Computed values

tetragonal Ni₅Ir₄ (I4/mmm); hybrid DFT (HSE06); mean density of states in a window of roughly ±0.4 eV centred on EF: 0.869 states/eV per atom
ZrRh5Si (P4/mmm), neutral Rh-on-Si antisite, 28-atom cell; SCAN+rVV10; mean density of states in a window of roughly ±0.4 eV centred on EF: 0.902 states/eV per atom
luzonite (Cu₃AsS₄), Ga replacing As, 1 of 5 replaced; SOGGA; mean density of states in a window of roughly ±0.4 eV centred on EF: 0.369 states/eV per atom
orthorhombic Cu₅CoY₆ (Immm); DFT (LDA); mean density of states in a window of roughly ±0.4 eV centred on EF: 0.737 states/eV per atom
monoclinic Zr₅P₂Se₄ (C2/m), Pb replacing Zr (site 1 of 3), 1 of 15 replaced; mBEEF; mean density of states in a window of roughly ±0.4 eV centred on EF: 0.416 states/eV per atom
monoclinic BiTi₃ (C2), neutral Bi vacancy, 32-atom supercell; r2SCAN+D3(BJ)-ATM; mean density of states in a window of roughly ±0.4 eV centred on EF: 1.029 states/eV per atom
cubic Ni₄CrZr (F-43m), neutral Ni on the Zr site, 24-atom supercell; rev-vdW-DF2 (remark: not the ground state); mean density of states in a window of roughly ±0.4 eV centred on EF: 1.249 states/eV per atom; DOS spin polarization near EF: 11.41 %; total spin magnetic moment of the cell: 18.77 μB; maximum local spin moment: 3.095 μB
tetragonal CuZrSc₄ (P4/mmm), neutral interstitial N atom, 24-atom supercell; mTASK; mean density of states in a window of roughly ±0.4 eV centred on EF: 0.868 states/eV per atom
orthorhombic MoIrO₅ (Amm2); BLYP (remark: doubtful: the average over energy may be far from the value at the Fermi level itself, and can even change the other way); mean density of states in a window of roughly ±0.4 eV centred on EF: 0.372 states/eV per atom
monoclinic Ni₈PtCoFe₂ (P2/m), Mo replacing Fe, 1 of 4 replaced; DFT-PBEsol; mean density of states in a window of roughly ±0.4 eV centred on EF: 1.149 states/eV per atom; DOS spin polarization near EF: -34.59 %; total spin magnetic moment of the cell: 18.26 μB; maximum local spin moment: 2.832 μB
FeCo6Ge (P-6m2); r2SCAN+rVV10; mean density of states in a window of roughly ±0.4 eV centred on EF: 0.956 states/eV per atom; DOS spin polarization near EF: -67.99 %; maximum local spin moment: 2.923 μB
trigonal Bi₂AuZr₆ (P31m); r2SCAN+SOC; mean density of states in a window of roughly ±0.4 eV centred on EF: 0.660 states/eV per atom
monoclinic Sc₅GeSe₂S₃ (C2/m); DFT (r2SCAN); mean density of states in a window of roughly ±0.4 eV centred on EF: 0.230 states/eV per atom; modulus of rigidity (Hill average): 55.11 GPa; Hill-averaged Young's modulus: 134.0 GPa; mixing enthalpy with respect to C2/m Sc₅GeSe₅ and C2/m Sc₅GeS₅: 12.58 meV atom⁻¹; Hill-averaged Poisson ratio: 0.216; speed of sound (longitudinal, polycrystalline): 6.151 km/s
monoclinic Cu₂I₃ (Cc), Hg replacing Cu (site 2 of 2), 1 of 12 replaced; DFT-PBEsol; mean density of states in a window of roughly ±0.4 eV centred on EF: 0.720 states/eV per atom
trigonal Mn₆BGe₂ (P31m), neutral Mn on the Ge site, 27-atom supercell; DFT (r2SCAN); mean density of states in a window of roughly ±0.4 eV centred on EF: 0.558 states/eV per atom; DOS spin polarization near EF: -30.14 %; total spin magnetic moment of the cell: 60.9 μB; maximum local spin moment: 3.775 μB
cubic ZrC, Cd replacing Zr, 6.25% Cd-doped; DFT (r2SCAN); mean density of states in a window of roughly ±0.4 eV centred on EF: 0.228 states/eV per atom
monoclinic RuLiO₃ (C2/m); hybrid DFT (HSE06); mean density of states in a window of roughly ±0.4 eV centred on EF: 0.236 states/eV per atom; modulus of rigidity (Hill average): 60.77 GPa; Hill-averaged Young's modulus: 154.1 GPa; Hill-averaged Poisson ratio: 0.268
trigonal Ga₂In₄N₃As₃ (P3m1), Mg replacing In (site 4 of 4), 1 of 16 replaced; hybrid DFT (HSE06); mean density of states in a window of roughly ±0.4 eV centred on EF: 0.097 states/eV per atom
C11b Cr2Al (I4/mmm), Re substituting for Cr, 1 in 18; LAK; mean density of states in a window of roughly ±0.4 eV centred on EF: 0.659 states/eV per atom
monoclinic AlSc₂Ca₂Se₆ (C2/m); DFT (r2SCAN); mean density of states in a window of roughly ±0.4 eV centred on EF: 0.353 states/eV per atom; modulus of rigidity (Hill average): 35.48 GPa; Hill-averaged Young's modulus: 86.49 GPa; mixing enthalpy with respect to C2/m Ca₂Sc₃Se₆ and C2/m Ca₂Al₃Se₆: 4.825 meV atom⁻¹; Hill-averaged Poisson ratio: 0.219; speed of sound (longitudinal, polycrystalline): 4.849 km/s
tetragonal Mo₈Ti (I4/mmm); DFT-PBEsol; mean density of states in a window of roughly ±0.4 eV centred on EF: 0.588 states/eV per atom
trigonal PtSeTe (P3m1), neutral Se vacancy (site 2 of 4), 36-atom supercell; WC; mean density of states in a window of roughly ±0.4 eV centred on EF: 0.398 states/eV per atom
Zr3V2C5 (R-3m); hybrid DFT (HSE06); mean density of states in a window of roughly ±0.4 eV centred on EF: 0.244 states/eV per atom
orthorhombic AlLa₂Si (Pmc2₁), Pb replacing Si, 1 of 8 replaced; HSEsol; mean density of states in a window of roughly ±0.4 eV centred on EF: 0.708 states/eV per atom